1. Cd2CuGaS4 [No. 8]: r2SCAN shifted to the HSE06 gap computed onset–gap separation (E_onset − E_gap) 0.03 eV, photon energy at which the direct absorption coefficient reaches 10 μm⁻¹ 3.27 eV, α_direct at λ = 589 nm 5.1 per μm, ideal solar cell efficiency for a 0.5 μm thick absorber with direct absorption only 31.3 %
2. HgCd2Te2Se [Cmc21]: r2SCAN+rVV10 shifted to the HSE06 gap computed onset–gap separation (E_onset − E_gap) 0.07 eV, photon energy at which the direct absorption coefficient reaches 10 μm⁻¹ 2.46 eV, α_direct at λ = 589 nm 7.5 per μm, ideal solar cell efficiency for a 0.5 μm thick absorber with direct absorption only 29.4 %
3. F8KPd2Zn [No. 2]: r2SCAN shifted to the HSE06 gap computed onset–gap separation (E_onset − E_gap) 0.07 eV, photon energy at which the direct absorption coefficient reaches 10 μm⁻¹ 0.69 eV, α_direct at λ = 589 nm 0.00 per μm, ideal solar cell efficiency for a 0.5 μm thick absorber with direct absorption only 12.5 %
4. BaV10O17 [C2/c]: r2SCAN+U shifted to the HSE06 gap computed onset–gap separation (E_onset − E_gap) 0.08 eV, photon energy at which the direct absorption coefficient reaches 10 μm⁻¹ 2.24 eV, α_direct at λ = 589 nm 3.5 per μm, ideal solar cell efficiency for a 0.5 μm thick absorber with direct absorption only 21.1 %
5. Mo2O7Y2 [No. 88]: r2SCAN+U shifted to the HSE06 gap computed onset–gap separation (E_onset − E_gap) 0.49 eV, photon energy at which the direct absorption coefficient reaches 10 μm⁻¹ 2.02 eV, α_direct at λ = 589 nm 11 per μm, ideal solar cell efficiency for a 0.5 μm thick absorber with direct absorption only 18.2 %
6. Al2H5Mn [No. 107]: r2SCAN shifted to the HSE06 gap computed onset–gap separation (E_onset − E_gap) 1.20 eV, photon energy at which the direct absorption coefficient reaches 10 μm⁻¹ 2.68 eV, α_direct at λ = 589 nm 0.00 per μm, ideal solar cell efficiency for a 0.5 μm thick absorber with direct absorption only 5.9 %
7. Gd2HfS5 [Pnma]: r2SCAN shifted to the HSE06 gap computed onset–gap separation (E_onset − E_gap) 0.48 eV, photon energy at which the direct absorption coefficient reaches 10 μm⁻¹ 3.05 eV, α_direct at λ = 589 nm 0.18 per μm, ideal solar cell efficiency for a 0.5 μm thick absorber with direct absorption only 12.2 %
8. AgF2 [Cmce]: r2SCAN shifted to the HSE06 gap computed onset–gap separation (E_onset − E_gap) 0.10 eV, photon energy at which the direct absorption coefficient reaches 10 μm⁻¹ 2.76 eV, α_direct at λ = 589 nm 0.00 per μm, ideal solar cell efficiency for a 0.5 μm thick absorber with direct absorption only 7.8 %